Relaxed structures from a DFT study of interstitial B in HfZrO4 (P-1)

They can include metastable forms and reference structures, such as a clean host or a free molecule. Learned potentials proposed many of the starting structures, and made any amorphous part.

A periodic cell (BHf12O48Zr12, charge +3), relaxed in r2SCAN with forces of up to 0.40 eV/Å left:
73
Lattice="-6.0065 5.1987 -5.2178 -6.0416 -5.2094 -5.2139 -3.3502 0.0228 10.493" pbc="T T T"
O -8.521 -0.831 -7.058
Zr -10.281 0.279 -6.556
Hf -7.405 -2.4 -6.316
Hf -7.374 2.862 -6.32
O -9.09 1.779 -6.041
O -10.965 -1.27 -5.336
O -6.316 -3.912 -5.107
O -6.312 1.225 -5.148
O -11.402 1.305 -5.032
O -8.161 -1.729 -4.432
O -8.104 3.469 -4.415
Hf -9.87 -2.809 -4.129
Hf -9.841 2.438 -4.083
Zr -7.007 -0.237 -3.688
Zr -12.073 -0.202 -3.64
O -8.696 0.893 -3.404
O -5.017 4.029 -2.97
O -10.483 -1.355 -2.695
O -5.387 -1.301 -2.719
O -5.746 -3.82 -2.469
O -5.86 1.472 -2.506
O -10.986 1.366 -2.438
O -7.689 -0.874 -1.773
O -2.528 -0.828 -1.779
O -7.493 4.341 -1.817
O -12.789 -0.874 -1.731
Zr -14.528 0.247 -1.482
Zr -9.41 0.224 -1.495
Zr -4.267 0.233 -1.512
Hf -6.486 -2.363 -1.066
Hf -6.548 2.757 -0.971
O -8.188 -3.483 -0.78
O -3.089 1.771 -0.821
O -8.225 1.746 -0.749
O -4.915 -1.262 -0.097
O -10.102 -1.289 -0.042
O -5.397 1.281 0.136
O -10.499 1.293 0.165
O -7.239 -1.731 0.829
O -12.543 -1.541 0.881
O -7.219 3.458 0.877
Hf -8.932 -2.841 1.107
Hf -8.944 2.438 1.15
Zr -6.047 -0.222 1.545
Zr -0.977 -0.167 1.476
B -13.349 -0.653 1.554
Zr -10.888 -0.147 1.608
O -12.975 0.661 1.671
O -7.798 -4.339 1.829
O -7.794 0.871 1.835
O -2.65 0.89 1.793
O -4.437 -1.334 2.534
O -9.592 3.874 2.543
O -9.514 -1.358 2.56
O -10.115 -3.822 2.749
O -4.929 1.373 2.746
O -10.073 1.38 2.767
O -6.728 -0.849 3.496
Zr -3.344 0.22 3.731
Zr -8.44 0.211 3.753
Hf -5.549 2.807 4.103
Hf -5.6 -2.393 4.19
O -7.348 -3.418 4.456
O -7.267 1.746 4.485
O -4.013 -1.255 5.148
O -9.147 3.942 5.138
O -9.159 -1.278 5.174
O -4.504 1.309 5.35
O -6.321 -1.804 6.141
Hf -8.127 -2.702 6.324
Hf -8.156 2.231 6.291
Zr -5.15 -0.195 6.774
O -6.907 0.876 7.029

A periodic cell (BHf12O48Zr12, charge +1), relaxed in r2SCAN with forces of up to 0.31 eV/Å left:
73
Lattice="-6.0065 5.1987 -5.2178 -6.0416 -5.2094 -5.2139 -3.3502 0.0228 10.493" pbc="T T T"
O -8.58 -0.876 -7.027
Zr -10.285 0.223 -6.739
Hf -7.433 -2.389 -6.339
Hf -7.366 2.785 -6.342
O -9.118 1.743 -6.027
O -10.928 -1.287 -5.317
O -6.453 1.354 -5.162
O -6.28 -4.004 -5.105
O -11.414 1.251 -5.067
O -8.132 -1.723 -4.426
O -8.153 3.497 -4.438
Hf -9.823 -2.796 -4.08
Hf -9.815 2.358 -4.125
Zr -6.856 -0.183 -3.781
Zr -12.062 -0.244 -3.664
O -8.617 0.894 -3.399
O -5.006 -1.113 -3.004
O -10.454 -1.356 -2.685
O -5.354 3.86 -2.733
O -5.838 -3.717 -2.491
O -10.929 1.355 -2.464
O -5.759 1.356 -2.47
O -7.5 -0.9 -1.833
O -2.485 -0.867 -1.814
O -7.654 4.3 -1.768
O -12.738 -0.854 -1.725
Zr -9.315 0.202 -1.512
Zr -14.465 0.196 -1.43
Zr -4.232 0.218 -1.385
Hf -6.439 2.818 -1.067
Hf -6.559 -2.452 -0.966
O -3.055 1.717 -0.768
O -8.221 -3.499 -0.72
O -8.136 1.687 -0.748
O -10.008 -1.28 -0.08
O -4.942 -1.3 -0.125
O -10.503 1.286 0.138
O -5.363 1.285 0.178
O -7.212 3.464 0.834
O -12.353 -1.777 0.884
O -7.251 -1.746 0.871
Hf -8.898 2.324 1.139
Hf -8.967 -2.801 1.17
Zr -0.937 -0.268 1.515
Zr -11.163 -0.221 1.551
Zr -6.049 -0.208 1.572
O -12.88 0.929 1.84
O -7.778 -4.322 1.868
O -7.748 0.862 1.88
O -2.625 0.898 1.853
O -9.62 -1.359 2.537
O -4.444 -1.36 2.519
O -9.487 3.829 2.552
O -10.08 1.352 2.749
O -10.073 -3.866 2.793
O -4.94 1.351 2.79
O -6.76 -0.912 3.455
Zr -3.37 0.207 3.732
Zr -8.477 0.193 3.864
Hf -5.551 -2.398 4.116
Hf -5.562 2.82 4.194
O -7.317 1.815 4.422
O -7.252 -3.47 4.518
O -9.239 -1.408 5.09
O -4.066 -1.314 5.175
O -9.132 3.904 5.156
O -4.469 1.273 5.399
O -6.583 -1.342 5.998
Hf -8.123 -2.892 6.313
Hf -8.093 2.34 6.286
B -7.56 -0.274 6.44
Zr -4.943 -0.203 6.841
O -6.8 0.817 7.087
